Calculated properties

- NaBiO3 [R-3], on the lattice of NaNbO3: GGA-PBEsol mean distance to the nearest neighbour 2.086 Å, mean distance from the Bi site to its 6 nearest neighbours 2.092 Å
- cubic AlIn [Pm-3m], lattice fixed to that of InSn: GGA-PBEsol mean distance to the nearest neighbour 3.229 Å, mean distance from the Al site to its 8 nearest neighbours 3.229 Å
- Sr2HfZrN4 [C2/m], +4.5% uniaxial strain along [100], other dimensions held: GGA-PBEsol mean distance to the nearest neighbour 2.358 Å, shortest distance from Hf to its first shell of neighbours 2.257 Å, longest distance from Hf to its first shell of neighbours 2.266 Å
- V2S3Te [Imm2], on the lattice of Mo2S3Te: PBE+D3(BJ) mean distance to the nearest neighbour 2.402 Å, mean distance from the V site to its 6 nearest neighbours 2.441 Å
- tetragonal SnTiCa$_2$O$_6$ [I4/m], lattice fixed to that of Sr$_2$TiSnO$_6$: GGA-PBEsol mean distance to the nearest neighbour 2.087 Å, mean distance from the Ca site to its 12 nearest neighbours 2.822 Å
- orthorhombic MnRb$_2$Se$_2$ [Ibam], lattice fixed to that of Rb$_2$MnS$_2$: GGA-PBE mean distance to the nearest neighbour 2.846 Å, mean distance from the Se site to its 2 nearest neighbours 2.529 Å
- In$_2$SeS, freestanding sheet, biaxial in-plane strain ε = -1%: GGA-PBE mean distance to the nearest neighbour 2.601 Å, height between the outermost atoms 5.316 Å, shortest distance from In to its first shell of neighbours 2.557 Å, longest distance from In to its first shell of neighbours 2.814 Å
- trigonal AlInP$_2$ [P3m1], lattice fixed to that of InAlAs$_2$: r²SCAN mean distance to the nearest neighbour 2.498 Å, mean distance from the P site to its 4 nearest neighbours 2.552 Å
- PbSeO$_3$, freestanding sheet: GGA-PBEsol mean distance to the nearest neighbour 1.877 Å, height between the outermost atoms 4.584 Å, lattice constant a 3.772 Å, lattice constant b 7.477 Å, mean distance from the Pb site to its 4 nearest neighbours 2.519 Å
- B1 InN, +1.5% shear, axes [110] and [001]: GGA-PBEsol mean distance to the nearest neighbour 2.320 Å, shortest distance from N to its first shell of neighbours 2.320 Å, longest distance from N to its first shell of neighbours 2.320 Å
- orthorhombic SnCdRb$_2$IBr$_5$ [Pmmm], lattice fixed to that of Rb$_2$PbSnIBr$_5$: GGA-PBEsol mean distance to the nearest neighbour 3.098 Å, mean distance from the Cd site to its 6 nearest neighbours 2.894 Å
- YAgZnP2 [P3m1], on the lattice of LaAgZnP2: GGA-PBEsol mean distance to the nearest neighbour 2.603 Å, mean distance from the Y site to its 12 nearest neighbours 3.185 Å
- tetragonal TiZrPb$_2$O$_6$ [P4mm], +2.4% biaxial (001) strain at constant perpendicular cell length: GGA-PBEsol mean distance to the nearest neighbour 2.083 Å, shortest distance from O to its first shell of neighbours 1.771 Å, longest distance from O to its first shell of neighbours 2.091 Å
- Y3Si2Br [P-3m1], on the lattice of Y3Si2I: GGA-PBEsol mean distance to the nearest neighbour 2.883 Å, mean distance from the Br site to its 6 nearest neighbours 3.216 Å
- cubic GaPt$_3$ [Pm-3m], lattice fixed to that of Fe$_3$Ga: GGA-PBEsol mean distance to the nearest neighbour 2.558 Å, mean distance from the Pt site to its 12 nearest neighbours 2.558 Å
- SnZrSe$_4$, freestanding sheet, biaxial in-plane strain ε = +2%: GGA-PBEsol mean distance to the nearest neighbour 2.694 Å, height between the outermost atoms 3.130 Å, shortest distance from Se to its first shell of neighbours 2.683 Å, longest distance from Se to its first shell of neighbours 2.798 Å